Calculated properties

1. the reaction Rh(MeCp)(chd)* → Rh(chd)* + (MeCp)* on Rh(211) precovered with 1.7 (MeCp) per nm², 1.78 nm² cell, chd: 1,3-cyclohexadiene: harmonic transition-state theory on rev-vdW-DF2 (remark: this method missed its lab check on clean surfaces' barriers; the layer has a lower arrangement that the search missed; the barrier may be far too high, as the top wasn't joined to the reactant; no saddle, as the path falls straight to the products; may be too fast, as any rise to the separated fragments isn't counted) log10 of the reactive uptake coefficient at 300 °C, excluding site blocking by the layer 0.0